r2SCAN with HSE06 band edges run on BaMg3C4O12 (R32), Ba antisite on the Mg site (Ba(Mg)), in the growth environment that most promotes this defect (remark: further charges may be stable) finished: formation energy for EF in the middle of the band gap = 2.03 eV
r2SCAN with HSE06 band edges run on ordered Hf0.875Zr0.125O2 (P-1), Zr antisite on the Hf site (Zr(Hf)), 2i site at (0.33, 0.09, 0.97), under the growth conditions most favorable for the defect finished: formation energy for EF in the middle of the band gap = 0.01 eV
r2SCAN with HSE06 band edges run on dibarium germanate (P21/c), Ge-site Fe (Fe(Ge)), in the growth environment that most promotes this defect (remark: further charges may be stable) finished: formation energy for EF in the middle of the band gap = 0.00 eV
r2SCAN with HSE06 band edges run on Ag2ScInO4 (P-3m1), Mg on Sc's site, in equilibrium with the phases into which the crystal would decompose (remark: further charges may be stable) finished: formation energy for EF in the middle of the band gap = 0.63 eV
r2SCAN with HSE06 band edges run on SrZnO2 (Pnma), Al on Zn's site, in the growth that favours it most (remark: further charges may be stable) finished: formation energy for EF in the middle of the band gap = -0.32 eV
r2SCAN with HSE06 band edges run on MgCd3O4 (P-43m), Mg on Cd's site, in the growth that favours it most finished: formation energy for EF in the middle of the band gap = 0.20 eV
r2SCAN with HSE06 band edges run on Na2Sb4O7 (C2/c), V on Sb's site, site 8f at 0.21 0.43 0.28, in the growth that favours it most finished: formation energy for EF in the middle of the band gap = 1.62 eV
r2SCAN with HSE06 band edges run on SbO5As (P212121), Sb-site W (W(Sb)), in the growth environment that most promotes this defect (remark: further charges may be stable) finished: formation energy for EF in the middle of the band gap = -0.59 eV
r2SCAN with HSE06 band edges run on Sr2Zr3O8 (C2/m), Nb on Zr's site, site 4h at 0 0.26 0.5, in the growth that favours it most (remark: further charges may be stable) finished: formation energy for EF in the middle of the band gap = -1.12 eV
r2SCAN with HSE06 band edges run on ordered Cd0.2Zn0.8O (I-4m2), O-site Cl (Cl(O)), Wyckoff position 4f (0, 0.5, 0.06), growth conditions most favorable for the defect (remark: further charges may be stable) finished: formation energy for EF in the middle of the band gap = -0.25 eV
r2SCAN with HSE06 band edges run on Ca5Ge3O11 (P-1), Cl on O's site, site 2i at 0.29 0.99 0.1, in the growth that favours it most (remark: further charges may be stable) finished: formation energy for EF in the middle of the band gap = 0.74 eV
r2SCAN with HSE06 band edges run on Al2Ca4Si2O11 (C2), Al-site Ti (Ti(Al)), in the growth environment that most promotes this defect finished: formation energy for EF in the middle of the band gap = -0.22 eV
r2SCAN with HSE06 band edges run on Ba2Al2O5 (Imma), Cr on Al's site, site 4e at 0 0.25 0.07, in the growth that favours it most (remark: The perfect crystal gains by a distortion that a defect or a carrier set off in another calculation, so it is probably unstable at 0 K, and these numbers are for the undistorted form) finished: formation energy for EF in the middle of the band gap = 0.54 eV
r2SCAN with HSE06 band edges run on Y2MoO12Se3 (P-1), Mo-site vanadium, in the growth environment that most promotes this defect finished: formation energy for EF in the middle of the band gap = 0.54 eV
r2SCAN with HSE06 band edges run on Nb4SnBa6O18 (R-3m), Nb-site Ti (Ti(Nb)), 6c site at fractional coordinates (0, 0, 0.28), growth optimized for forming this defect finished: formation energy for EF in the middle of the band gap = 0.07 eV
r2SCAN with HSE06 band edges run on orthopyroxene magnesium metagermanate, Mg antisite on the Ge site (Mg(Ge)), 8c site at fractional coordinates (0.19, 0.03, 0.84), growth optimized for forming this defect finished: formation energy for EF in the middle of the band gap = 3.44 eV
r2SCAN with HSE06 band edges run on NbGaBa2O6 (Fm-3m), Nb antisite on the Ga site (Nb(Ga)), in the growth environment that most promotes this defect (remark: further charges may be stable) finished: formation energy for EF in the middle of the band gap = -1.77 eV
r2SCAN with HSE06 band edges run on BaSnF6 (R-3), La on Ba's site, in the growth that favours it most finished: formation energy for EF in the middle of the band gap = -0.61 eV
r2SCAN with HSE06 band edges run on Ba7Zr(BO3)6 (R-3), La on Ba's site, site 3a at 0 0 0, in the growth that favours it most (remark: further charges may be stable) finished: formation energy for EF in the middle of the band gap = -0.77 eV
r2SCAN with HSE06 band edges run on PKU-5 (Al4B6O15), Ni on Al's site, site 3a at 0 0 0, in the growth that favours it most finished: formation energy for EF in the middle of the band gap = -0.43 eV
r2SCAN with HSE06 band edges run on B6O (R-3m), N on O's site, in the growth that favours it most (remark: further charges may be stable) finished: formation energy for EF in the middle of the band gap = 0.23 eV
r2SCAN with HSE06 band edges run on MgZn2As2O8 (P21/c), Mg-site vanadium, in the growth environment that most promotes this defect (remark: further charges may be stable) finished: formation energy for EF in the middle of the band gap = 0.56 eV
r2SCAN with HSE06 band edges run on lead zirconate titanate 50/50 (P4mm), Ti-site Al (Al(Ti)), in the growth environment that most promotes this defect (remark: further charges may be stable) finished: formation energy for EF in the middle of the band gap = 0.26 eV
r2SCAN with HSE06 band edges run on TiBa4N4 (P-1), interstitial H (H(i)), in equilibrium with the competing phases the host would decompose into finished: formation energy for EF in the middle of the band gap = 0.22 eV